Relaxed structures from a DFT study of these cases, among others:
- the reaction OH(surface) + HF(g) → F(surface) + H2O(g) on 4H-SiC(0001), with one OH on each top Si atom, after replacing 1.0 OH per nm² by F
- the reaction OH(surface) + 1/2 F2(g) → F(surface) + 1/2 O2(g) + 1/2 H2(g) on 4H-SiC(0001), with one OH on each top Si atom, after replacing 1.0 OH per nm² by F
- the removal of one surface atom as SiF(g) on 4H-SiC(0001), with one OH on each top Si atom, after replacing 1.0 OH per nm² by F
- the removal of one surface atom as Si(g) on 4H-SiC(0001), with one OH on each top Si atom
- the reaction OH(surface) + HF(g) → F(surface) + H2O(g) on 4H-SiC(0001), with one OH on each top Si atom, after replacing 3.1 OH per nm² by F
- the reaction OH(surface) + 1/2 F2(g) → F(surface) + 1/2 O2(g) + 1/2 H2(g) on 4H-SiC(0001), with one OH on each top Si atom, after replacing 3.1 OH per nm² by F
- the removal of one surface atom as SiF(g) on 4H-SiC(0001), with one OH on each top Si atom, after replacing 3.1 OH per nm² by F
- the reaction OH(surface) + HF(g) → F(surface) + H2O(g) on 4H-SiC(0001), with one OH on each top Si atom, after replacing 6.1 OH per nm² by F

They can include metastable forms and reference structures, such as a clean host or a free molecule. Learned potentials proposed many of the starting structures, and made any amorphous part.

The surface at one coverage (C48FH23O11Si48), relaxed in r2SCAN+rVV10 with the first 36 atoms held:
131
Lattice="10.6518 0 0 -5.3259 9.2248 0 0 0 31" pbc="T T F"
H 0 0 2
H 5.326 0 2
H 2.663 1.538 2
H 7.989 1.538 2
H 0 3.075 2
H 5.326 3.075 2
H -2.663 4.613 2
H 2.663 4.613 2
H 0 6.15 2
H 5.326 6.15 2
H -2.663 7.688 2
H 2.663 7.688 2
C 0 0 3.098
C 5.326 0 3.098
C 2.663 1.537 3.098
C 7.989 1.537 3.098
C 0 3.075 3.098
C 5.326 3.075 3.098
C -2.663 4.612 3.098
C 2.663 4.612 3.098
C 0 6.15 3.098
C 5.326 6.15 3.098
C -2.663 7.687 3.098
C 2.663 7.687 3.098
Si 3.551 0 3.729
Si 8.877 0 3.729
Si 0.888 1.537 3.729
Si 6.214 1.537 3.729
Si -1.775 3.075 3.729
Si 3.551 3.075 3.729
Si 0.888 4.612 3.729
Si 6.213 4.612 3.729
Si -1.775 6.15 3.729
Si 3.551 6.15 3.729
Si -4.438 7.687 3.729
Si 0.888 7.687 3.729
C 3.55 0 5.617
C 8.877 0.001 5.616
C 0.888 1.536 5.616
C 6.214 1.537 5.616
C -1.775 3.076 5.617
C 3.551 3.075 5.617
C 0.888 4.611 5.616
C 6.214 4.611 5.617
C -1.775 6.151 5.617
C 3.551 6.15 5.617
C -4.438 7.686 5.617
C 0.888 7.687 5.615
Si 2.663 1.538 6.246
Si 7.989 1.538 6.244
Si 0.001 3.073 6.245
Si 5.326 3.074 6.245
Si -2.663 4.614 6.245
Si 2.664 4.613 6.246
Si 0.001 6.149 6.244
Si 5.326 6.148 6.246
Si -2.664 7.688 6.246
Si 2.663 7.689 6.245
Si -5.325 9.224 6.245
Si 0 9.223 6.244
C 2.662 1.54 8.129
C 7.989 1.54 8.127
C 0.001 3.07 8.127
C 5.325 3.071 8.128
C -2.662 4.616 8.129
C 2.664 4.615 8.129
C 0.001 6.147 8.126
C 5.326 6.146 8.13
C -2.664 7.689 8.13
C 2.663 7.691 8.126
C -5.325 9.221 8.128
C 0 9.221 8.127
Si 1.775 0.004 8.768
Si 7.101 0.005 8.763
Si 4.438 1.532 8.763
Si 9.764 1.531 8.764
Si 1.776 3.079 8.765
Si 7.1 3.078 8.759
Si -0.884 4.608 8.759
Si 4.439 4.607 8.768
Si -3.552 6.154 8.767
Si 1.777 6.155 8.763
Si -0.887 7.682 8.762
Si 4.438 7.683 8.763
C 4.442 7.673 10.648
C 1.782 0.008 10.663
C 7.106 0.015 10.654
C 4.443 1.522 10.652
C 9.769 1.522 10.654
C 1.779 3.087 10.656
C 7.104 3.086 10.652
C -0.88 4.6 10.65
C 4.443 4.596 10.659
C -3.547 6.158 10.666
C 1.782 6.163 10.653
C -0.881 7.673 10.652
Si -2.654 4.619 11.23
Si 2.675 1.552 11.266
Si 8.001 1.553 11.264
Si 0.011 3.054 11.265
Si 5.334 3.057 11.268
Si 2.674 4.627 11.267
Si 0.015 6.136 11.258
Si 5.328 6.134 11.28
Si -2.647 7.697 11.267
Si 2.676 7.705 11.263
Si 0.012 9.209 11.262
Si 5.335 9.203 11.268
F -2.573 4.629 12.837
O 2.792 1.621 12.913
O 8.097 1.649 12.912
O 0.103 2.98 12.913
O 5.443 2.973 12.912
O 2.768 4.693 12.914
O 0.144 6.075 12.906
O 5.393 6.12 12.916
O -2.5 7.718 12.912
O 2.771 7.785 12.91
O -5.228 9.137 12.914
O 0.115 9.14 12.91
H 1.988 1.954 13.34
H 7.29 2.003 13.318
H -0.676 2.564 13.316
H 4.645 2.615 13.329
H 1.972 5.059 13.328
H 4.63 5.702 13.341
H 1.971 8.151 13.318
H 4.639 8.734 13.318
H -0.694 8.809 13.329
H -0.667 5.854 13.379
H -3.331 7.883 13.382

The surface at one coverage (C48F3H21O9Si48), relaxed in r2SCAN+rVV10 with the first 36 atoms held:
129
Lattice="10.6518 0 0 -5.3259 9.2248 0 0 0 31" pbc="T T F"
H 0 0 2
H 5.326 0 2
H 2.663 1.538 2
H 7.989 1.538 2
H 0 3.075 2
H 5.326 3.075 2
H -2.663 4.613 2
H 2.663 4.613 2
H 0 6.15 2
H 5.326 6.15 2
H -2.663 7.688 2
H 2.663 7.688 2
C 0 0 3.098
C 5.326 0 3.098
C 2.663 1.537 3.098
C 7.989 1.537 3.098
C 0 3.075 3.098
C 5.326 3.075 3.098
C -2.663 4.612 3.098
C 2.663 4.612 3.098
C 0 6.15 3.098
C 5.326 6.15 3.098
C -2.663 7.687 3.098
C 2.663 7.687 3.098
Si 3.551 0 3.729
Si 8.877 0 3.729
Si 0.888 1.537 3.729
Si 6.214 1.537 3.729
Si -1.775 3.075 3.729
Si 3.551 3.075 3.729
Si 0.888 4.612 3.729
Si 6.213 4.612 3.729
Si -1.775 6.15 3.729
Si 3.551 6.15 3.729
Si -4.438 7.687 3.729
Si 0.888 7.687 3.729
C 8.877 0 5.616
C 0.888 1.538 5.616
C 6.214 1.538 5.617
C -1.776 3.074 5.617
C 3.551 3.074 5.615
C 0.887 4.613 5.616
C 6.213 4.613 5.616
C -1.775 6.149 5.617
C 3.551 6.149 5.617
C -4.438 7.688 5.617
C 0.888 7.688 5.617
C -1.775 9.224 5.617
Si -0.001 0.002 6.245
Si 5.326 0.001 6.247
Si 2.663 1.537 6.245
Si 7.989 1.536 6.247
Si 0 3.075 6.245
Si 5.326 3.075 6.245
Si 2.663 4.611 6.243
Si 7.988 4.611 6.245
Si 0 6.151 6.244
Si 5.327 6.151 6.245
Si -2.662 7.686 6.246
Si 2.664 7.687 6.245
C -0.001 0.004 8.128
C 5.327 0.003 8.131
C 2.663 1.535 8.127
C 7.988 1.534 8.13
C 0 3.077 8.127
C 5.326 3.077 8.127
C 2.662 4.608 8.125
C 7.987 4.608 8.129
C 0.001 6.153 8.127
C 5.328 6.152 8.129
C -2.661 7.684 8.131
C 2.665 7.685 8.127
Si -0.889 1.543 8.768
Si 4.438 1.542 8.767
Si 1.775 3.07 8.763
Si 7.1 3.068 8.768
Si -0.889 4.614 8.759
Si 4.436 4.614 8.757
Si -3.548 6.145 8.765
Si 1.778 6.147 8.759
Si -0.884 7.692 8.766
Si 4.44 7.692 8.765
Si -3.552 9.222 8.76
Si 1.776 9.22 8.769
C -0.887 4.621 10.645
C 4.436 4.622 10.647
C 1.778 6.139 10.648
C -3.548 9.214 10.647
C -0.885 1.55 10.66
C 4.441 1.55 10.657
C 1.779 3.061 10.657
C 7.103 3.06 10.658
C -3.545 6.139 10.667
C -0.882 7.696 10.665
C 4.443 7.696 10.656
C 1.779 9.21 10.659
Si 0.005 6.153 11.237
Si 5.327 6.158 11.235
Si -2.659 7.682 11.244
Si 0.01 0.013 11.271
Si 5.338 0.018 11.281
Si 2.673 1.52 11.266
Si 7.998 1.518 11.276
Si 0.009 3.091 11.268
Si 5.334 3.091 11.268
Si -2.651 4.591 11.273
Si 2.666 4.6 11.255
Si 2.664 7.675 11.279
F 0.024 6.138 12.835
F 5.32 6.144 12.836
F -2.644 7.688 12.84
O 0.146 0.077 12.908
O 5.431 0.101 12.918
O 2.764 1.444 12.912
O 8.094 1.436 12.919
O 0.125 3.194 12.911
O 5.432 3.191 12.912
O -2.523 4.517 12.911
O 2.742 4.59 12.912
O 2.658 7.696 12.915
H 4.632 0.442 13.346
H 7.323 1.017 13.332
H 1.965 1.081 13.326
H -0.677 3.54 13.334
H 4.636 3.544 13.336
H 1.959 4.182 13.318
H 9.978 0.304 13.369
H 7.338 4.185 13.36
H 2.724 6.839 13.354

The surface at one coverage (C48F6H18O6Si48), relaxed in r2SCAN+rVV10 with the first 36 atoms held:
126
Lattice="10.6518 0 0 -5.3259 9.2248 0 0 0 31" pbc="T T F"
H 0 0 2
H 5.326 0 2
H 2.663 1.538 2
H 7.989 1.538 2
H 0 3.075 2
H 5.326 3.075 2
H -2.663 4.613 2
H 2.663 4.613 2
H 0 6.15 2
H 5.326 6.15 2
H -2.663 7.688 2
H 2.663 7.688 2
C 0 0 3.098
C 5.326 0 3.098
C 2.663 1.537 3.098
C 7.989 1.537 3.098
C 0 3.075 3.098
C 5.326 3.075 3.098
C -2.663 4.612 3.098
C 2.663 4.612 3.098
C 0 6.15 3.098
C 5.326 6.15 3.098
C -2.663 7.687 3.098
C 2.663 7.687 3.098
Si 3.551 0 3.729
Si 8.877 0 3.729
Si 0.888 1.537 3.729
Si 6.214 1.537 3.729
Si -1.775 3.075 3.729
Si 3.551 3.075 3.729
Si 0.888 4.612 3.729
Si 6.213 4.612 3.729
Si -1.775 6.15 3.729
Si 3.551 6.15 3.729
Si -4.438 7.687 3.729
Si 0.888 7.687 3.729
C 3.551 0 5.617
C 8.877 0 5.616
C 0.888 1.537 5.616
C 6.214 1.537 5.617
C -1.775 3.075 5.617
C 3.551 3.075 5.616
C 0.888 4.612 5.617
C 6.214 4.612 5.616
C -1.775 6.15 5.616
C 3.551 6.15 5.617
C -4.438 7.687 5.617
C 0.888 7.687 5.616
Si 0 0 6.246
Si 5.326 -0.001 6.246
Si 2.663 1.538 6.246
Si 7.989 1.537 6.246
Si 0 3.074 6.246
Si 5.326 3.075 6.246
Si -2.663 4.612 6.246
Si 2.663 4.612 6.246
Si 0 6.15 6.246
Si 5.326 6.149 6.246
Si -2.663 7.687 6.246
Si 2.663 7.687 6.246
C 0 0 8.128
C 2.663 1.538 8.128
C 7.989 1.536 8.128
C 0 3.074 8.128
C 5.326 3.075 8.128
C -2.663 4.612 8.128
C 2.663 4.611 8.128
C 0 6.15 8.128
C 5.326 6.149 8.128
C -2.663 7.686 8.128
C 2.663 7.687 8.128
C 0 9.224 8.128
Si 7.1 0.001 8.767
Si -0.888 1.538 8.767
Si 4.439 1.536 8.763
Si 1.774 3.075 8.766
Si 7.102 3.073 8.762
Si -0.887 4.611 8.762
Si 4.438 4.613 8.767
Si 1.776 6.148 8.763
Si -3.551 6.15 8.767
Si -0.888 7.688 8.766
Si 4.439 7.686 8.762
Si -3.55 9.223 8.762
C 4.441 1.533 10.653
C 9.764 1.534 10.659
C 1.776 3.072 10.659
C 7.104 3.07 10.653
C -0.885 4.607 10.653
C 4.439 4.609 10.66
C 1.778 6.145 10.653
C 7.101 6.147 10.66
C -0.887 7.684 10.659
C 4.441 7.683 10.653
C -3.548 9.22 10.653
C 1.775 9.222 10.66
Si 2.666 1.534 11.244
Si 5.329 3.071 11.244
Si -2.66 4.609 11.244
Si 0.003 6.146 11.244
Si 2.666 7.684 11.244
Si -5.323 9.221 11.244
Si 7.995 1.53 11.279
Si 0.006 3.067 11.279
Si 2.669 4.604 11.279
Si 5.332 6.142 11.28
Si -2.657 7.679 11.279
Si 0.006 9.216 11.28
F 2.701 1.516 12.837
F 5.366 3.051 12.838
F -2.624 4.589 12.838
F 0.038 6.128 12.837
F 2.703 7.663 12.838
F -5.286 9.201 12.837
O 5.448 0 12.911
O 8.116 1.542 12.911
O 0.126 3.077 12.911
O 2.786 4.613 12.911
O 5.451 6.153 12.911
O -2.535 7.691 12.911
H 7.341 1.271 13.42
H -0.647 2.795 13.417
H 2.016 4.321 13.416
H 4.677 5.877 13.418
H -3.309 7.416 13.419
H -0.648 8.931 13.415

The surface at one coverage (C48F9H15O3Si48), relaxed in r2SCAN+rVV10 with the first 36 atoms held:
123
Lattice="10.6518 0 0 -5.3259 9.2248 0 0 0 31" pbc="T T F"
H 0 0 2
H 5.326 0 2
H 2.663 1.538 2
H 7.989 1.538 2
H 0 3.075 2
H 5.326 3.075 2
H -2.663 4.613 2
H 2.663 4.613 2
H 0 6.15 2
H 5.326 6.15 2
H -2.663 7.688 2
H 2.663 7.688 2
C 0 0 3.098
C 5.326 0 3.098
C 2.663 1.537 3.098
C 7.989 1.537 3.098
C 0 3.075 3.098
C 5.326 3.075 3.098
C -2.663 4.612 3.098
C 2.663 4.612 3.098
C 0 6.15 3.098
C 5.326 6.15 3.098
C -2.663 7.687 3.098
C 2.663 7.687 3.098
Si 3.551 0 3.729
Si 8.877 0 3.729
Si 0.888 1.537 3.729
Si 6.214 1.537 3.729
Si -1.775 3.075 3.729
Si 3.551 3.075 3.729
Si 0.888 4.612 3.729
Si 6.213 4.612 3.729
Si -1.775 6.15 3.729
Si 3.551 6.15 3.729
Si -4.438 7.687 3.729
Si 0.888 7.687 3.729
C 3.551 -0.001 5.617
C 8.876 0 5.617
C 0.887 1.538 5.616
C 6.214 1.537 5.616
C -1.776 3.075 5.617
C 3.551 3.075 5.616
C 0.887 4.612 5.616
C 6.214 4.613 5.616
C -1.775 6.149 5.617
C 3.551 6.15 5.617
C -4.438 7.688 5.616
C 0.888 7.688 5.616
Si 0 0.001 6.245
Si 5.326 0 6.245
Si 2.663 1.537 6.243
Si 7.989 1.537 6.246
Si 0 3.075 6.245
Si 5.326 3.075 6.244
Si -2.663 4.612 6.246
Si 2.662 4.613 6.244
Si 0 6.15 6.245
Si 5.326 6.151 6.244
Si -2.663 7.687 6.245
Si 2.662 7.687 6.246
C 0 0.001 8.129
C 5.326 0.001 8.13
C 2.663 1.536 8.125
C 7.988 1.537 8.13
C 0 3.076 8.128
C 5.327 3.075 8.127
C -2.663 4.612 8.13
C 2.662 4.612 8.126
C 0.001 6.151 8.127
C 5.326 6.151 8.127
C -2.663 7.686 8.13
C 2.662 7.687 8.132
Si 1.775 0 8.757
Si 7.101 0.001 8.76
Si -0.889 1.54 8.761
Si 4.437 1.54 8.757
Si 1.775 3.074 8.756
Si 7.102 3.074 8.761
Si -0.886 4.613 8.761
Si 4.437 4.612 8.752
Si 1.774 6.147 8.762
Si 7.101 6.148 8.758
Si -0.886 7.687 8.758
Si 4.439 7.688 8.757
C -0.89 1.541 10.649
C 4.436 1.54 10.647
C 1.776 3.07 10.639
C -0.886 4.619 10.643
C 4.437 4.614 10.636
C 4.438 7.688 10.649
C 7.101 0.001 10.656
C 7.101 3.073 10.652
C 1.774 6.145 10.656
C 7.1 6.147 10.655
C -0.887 7.689 10.65
C -3.55 9.223 10.65
Si 3.552 0.002 11.248
Si 0.884 1.538 11.242
Si 6.209 1.54 11.243
Si 6.207 4.608 11.24
Si -1.772 6.149 11.248
Si 3.55 6.149 11.24
Si -4.439 7.686 11.25
Si 8.879 0.005 11.251
Si -1.777 3.087 11.287
Si 3.542 3.079 11.264
Si 0.88 4.599 11.274
Si 0.888 7.684 11.253
F 3.554 -0.001 12.833
F 0.867 1.523 12.831
F 6.154 1.561 12.833
F 6.135 4.595 12.83
F 3.546 6.143 12.83
F -1.784 6.169 12.834
F 0.887 7.696 12.837
F 6.21 7.684 12.834
F 3.552 9.208 12.835
O 3.397 3.126 12.893
O 8.776 3.116 12.902
O 0.763 4.527 12.902
H 4.184 3.124 13.449
H -1.119 3.452 13.4
H 1.557 4.26 13.384

The surface at one coverage (C48F12H12Si48), relaxed in r2SCAN+rVV10 with the first 36 atoms held:
120
Lattice="10.6518 0 0 -5.3259 9.2248 0 0 0 31" pbc="T T F"
H 0 0 2
H 5.326 0 2
H 2.663 1.538 2
H 7.989 1.538 2
H 0 3.075 2
H 5.326 3.075 2
H -2.663 4.613 2
H 2.663 4.613 2
H 0 6.15 2
H 5.326 6.15 2
H -2.663 7.688 2
H 2.663 7.688 2
C 0 0 3.098
C 5.326 0 3.098
C 2.663 1.537 3.098
C 7.989 1.537 3.098
C 0 3.075 3.098
C 5.326 3.075 3.098
C -2.663 4.612 3.098
C 2.663 4.612 3.098
C 0 6.15 3.098
C 5.326 6.15 3.098
C -2.663 7.687 3.098
C 2.663 7.687 3.098
Si 3.551 0 3.729
Si 8.877 0 3.729
Si 0.888 1.537 3.729
Si 6.214 1.537 3.729
Si -1.775 3.075 3.729
Si 3.551 3.075 3.729
Si 0.888 4.612 3.729
Si 6.213 4.612 3.729
Si -1.775 6.15 3.729
Si 3.551 6.15 3.729
Si -4.438 7.687 3.729
Si 0.888 7.687 3.729
C 3.551 0 5.616
C 8.877 0 5.616
C 0.888 1.537 5.616
C 6.214 1.537 5.616
C -1.775 3.075 5.616
C 3.551 3.075 5.616
C 0.888 4.612 5.616
C 6.214 4.612 5.616
C -1.775 6.15 5.616
C 3.551 6.15 5.616
C -4.438 7.687 5.616
C 0.888 7.687 5.616
Si 0 0 6.246
Si 5.326 0 6.246
Si 2.663 1.537 6.246
Si 7.989 1.537 6.246
Si 0 3.075 6.246
Si 5.326 3.075 6.246
Si -2.663 4.612 6.246
Si 2.663 4.612 6.246
Si 0 6.15 6.246
Si 5.326 6.15 6.246
Si -2.663 7.687 6.246
Si 2.663 7.687 6.246
C 0 0 8.13
C 5.326 0 8.13
C 2.663 1.537 8.13
C 7.989 1.537 8.13
C 0 3.075 8.13
C 5.326 3.075 8.13
C -2.663 4.612 8.13
C 2.663 4.612 8.13
C 0 6.149 8.13
C 5.326 6.149 8.13
C -2.663 7.687 8.13
C 2.663 7.687 8.13
Si 1.775 0 8.761
Si 7.101 0 8.761
Si -0.888 1.537 8.761
Si 4.438 1.537 8.761
Si 1.775 3.075 8.761
Si 7.101 3.075 8.761
Si -0.888 4.612 8.761
Si 4.438 4.612 8.761
Si -3.551 6.15 8.761
Si 1.775 6.15 8.761
Si -0.888 7.687 8.761
Si 4.438 7.687 8.761
C 1.775 -0.001 10.652
C 7.101 -0.001 10.652
C -0.888 1.537 10.652
C 4.438 1.537 10.652
C 1.775 3.074 10.652
C 7.101 3.074 10.652
C -0.888 4.612 10.652
C 4.438 4.612 10.652
C -3.551 6.149 10.652
C 1.775 6.149 10.652
C -0.888 7.687 10.652
C 4.438 7.687 10.652
Si 3.55 -0.001 11.254
Si 8.876 -0.001 11.254
Si 0.887 1.537 11.254
Si 6.213 1.537 11.254
Si -1.776 3.074 11.254
Si 3.55 3.074 11.254
Si 0.887 4.612 11.254
Si 6.213 4.612 11.254
Si -1.776 6.149 11.254
Si 3.55 6.149 11.254
Si -4.439 7.687 11.254
Si 0.887 7.687 11.254
F 3.55 -0.001 12.834
F 8.876 -0.001 12.834
F 0.887 1.537 12.835
F 6.213 1.537 12.835
F -1.776 3.074 12.835
F 3.55 3.074 12.834
F 0.887 4.612 12.834
F 6.213 4.612 12.834
F -1.776 6.149 12.834
F 3.55 6.149 12.835
F -4.439 7.687 12.834
F 0.887 7.687 12.835
